Relaxed structures from a DFT study of Mn on Hf's site in HfSiO4 (I41/amd)

They can include metastable forms, forms that only their symmetry keeps from distorting, and reference structures, such as a clean host or a free molecule. Many lattices were held, and may come from another functional. Learned potentials proposed many of the starting structures, and made any amorphous part.

A supercell with the defect (29 Hf, 1 Mn, 120 O and 30 Si atoms, charge +2, net moment 1 μB), relaxed in HSE06:
180
Lattice="9.8718 3.2906 8.9562 3.2906 -9.8718 -8.9562 -3.2906 9.8718 -8.9562" pbc="T T T"
O -0.001 0.466 -16.836
Si -0.003 1.583 -15.61
O 1.212 -1.646 -15.227
O 1.215 1.595 -14.576
Hf 3.302 1.647 -14.171
O 3.302 -0.438 -13.766
O -0.013 3.716 -13.101
Si 3.296 -1.653 -12.685
Hf 0.001 1.645 -12.646
O 2.079 -5.023 -12.26
O 4.513 1.647 -12.271
O 2.082 1.651 -12.269
O 2.086 -1.662 -11.601
O 4.506 -1.658 -11.598
Si 3.289 -5.059 -11.172
Si 3.299 1.645 -11.191
Hf 0.005 4.959 -11.191
O 0.002 0.437 -10.777
O 6.617 0.451 -10.781
O -0.011 2.872 -10.782
O 6.63 2.881 -10.773
O 3.29 -6.29 -10.064
O 3.289 -3.82 -10.107
O 3.298 0.426 -10.115
O 3.308 2.861 -10.11
Hf 3.298 -1.656 -9.722
Si -0.001 1.655 -9.705
Si 6.619 1.661 -9.694
Hf 3.292 4.937 -9.684
Mn 3.289 -8.068 -9.279
O 1.216 -1.665 -9.307
O 5.38 -1.642 -9.298
O 5.462 4.935 -9.297
O -1.223 4.969 -9.294
O 1.213 4.956 -9.295
O 5.357 -4.943 -8.622
O 1.217 1.659 -8.63
O 5.395 1.652 -8.623
O 7.828 1.703 -8.596
O -1.24 8.287 -8.599
Hf 3.287 -4.88 -8.198
Si 6.591 -1.634 -8.21
Hf 3.306 1.644 -8.222
Si -0.003 4.957 -8.213
Si 6.676 4.95 -8.207
O 3.3 -2.85 -7.821
O 3.304 -0.431 -7.816
O 3.3 3.728 -7.806
O 3.306 6.145 -7.803
O 3.289 -7.043 -7.743
O 6.584 -2.851 -7.133
O 6.601 -0.417 -7.133
O -0.002 3.737 -7.142
O 6.637 3.734 -7.131
O -0.013 6.169 -7.13
O 6.627 6.153 -7.115
Hf 0.002 1.647 -6.773
Hf 6.576 -4.927 -6.719
Si 3.303 -1.636 -6.73
Hf 6.572 1.659 -6.714
Si 3.294 4.935 -6.715
Hf 0.019 8.242 -6.713
O 2.079 -4.938 -6.312
O 4.492 -4.941 -6.311
O 2.081 1.635 -6.317
O 8.672 1.647 -6.269
O 4.509 1.667 -6.321
O 2.081 8.226 -6.308
O 4.505 8.229 -6.307
O 2.085 -1.654 -5.66
O 4.514 -1.653 -5.649
O 8.666 -1.654 -5.641
O 2.078 4.944 -5.634
O 4.506 4.929 -5.633
O 8.652 4.887 -5.619
Si 3.284 -4.938 -5.219
Hf 6.584 -1.643 -5.226
Si 3.297 1.638 -5.24
Si 9.879 1.64 -5.174
Hf 0.003 4.946 -5.228
Hf 6.565 4.944 -5.212
Si 3.294 8.227 -5.223
O -0.002 0.417 -4.9
O 0 2.858 -4.86
O 6.575 -6.15 -4.81
O 6.576 -3.722 -4.814
O 6.583 0.436 -4.812
O 6.573 2.864 -4.81
O 0.007 7.001 -4.802
O 6.579 7.029 -4.79
O 3.357 0.426 -4.161
O 3.285 -3.722 -4.14
O 9.887 -3.745 -4.142
O 9.88 0.417 -4.118
O 3.274 2.847 -4.141
O 9.877 2.856 -4.111
O 3.298 7.016 -4.136
O 3.293 9.439 -4.139
Si -0.002 1.618 -3.845
Si 6.562 -4.935 -3.734
Hf 9.874 -1.655 -3.72
Hf 3.298 -1.639 -3.746
Si 6.595 1.648 -3.733
Hf 3.281 4.944 -3.725
Si 6.581 8.262 -3.73
O 1.222 -1.526 -3.371
O 7.797 -1.656 -3.322
O 5.365 -1.644 -3.319
O 1.209 4.856 -3.302
O 5.358 4.935 -3.316
O 7.789 4.942 -3.313
O 1.297 1.666 -2.857
O 5.361 -4.933 -2.642
O 7.775 -4.931 -2.64
O 7.797 1.648 -2.644
O 5.382 1.654 -2.639
O 5.383 8.288 -2.624
O 7.781 8.287 -2.626
Hf 9.797 -4.942 -2.252
Hf 3.357 1.65 -2.255
Si 6.581 -1.649 -2.241
Hf 9.874 1.634 -2.224
Si 6.573 4.935 -2.239
Hf 3.29 8.238 -2.234
O 9.87 -2.877 -1.828
O 3.262 -2.832 -1.828
O 9.877 -0.45 -1.826
O 3.249 -0.403 -1.82
O 3.284 3.718 -1.829
O 3.291 6.152 -1.828
O -0.002 0.277 -1.71
O 6.586 -2.862 -1.154
O 6.571 -0.432 -1.162
O 6.569 3.729 -1.15
O 6.574 6.164 -1.164
O 6.584 10.778 -1.112
Hf 6.584 8.186 -0.769
Si 9.873 -1.662 -0.744
Si 3.261 -1.623 -0.74
Hf 6.571 1.641 -0.738
Si 3.283 4.936 -0.747
O 11.231 -4.882 -0.321
O 4.402 1.648 -0.346
O 8.648 1.632 -0.346
O 1.925 1.701 -0.324
O 4.522 8.249 -0.333
O 8.66 -1.656 0.338
O 11.092 -1.668 0.335
O 4.485 -1.637 0.335
O 4.496 4.937 0.334
O 8.653 4.943 0.327
Hf 6.577 -1.649 0.738
Si 9.871 1.632 0.724
Si 3.191 1.662 0.746
Hf 6.57 4.92 0.749
Hf 6.586 11.43 0.874
O 6.554 0.428 1.137
O 6.551 2.846 1.145
O 6.591 7.005 1.14
O 6.585 9.413 1.132
O 3.232 0.443 1.821
O 9.876 0.422 1.808
O 3.237 2.867 1.833
O 9.872 2.852 1.789
Hf 9.865 -1.646 2.238
Si 6.562 1.632 2.229
Si 6.588 8.198 2.24
O 5.361 4.944 2.638
O 7.789 4.915 2.642
O 5.352 1.627 3.31
O 7.783 1.631 3.296
O 7.799 8.23 3.318
Hf 9.872 1.64 3.674
Si 6.572 4.915 3.719
O 9.874 -0.41 4.138
O 6.512 3.706 4.799
Hf 6.581 1.642 5.214
O 8.655 1.762 5.586
O 8.567 4.96 6.096
Si 9.875 1.956 6.624
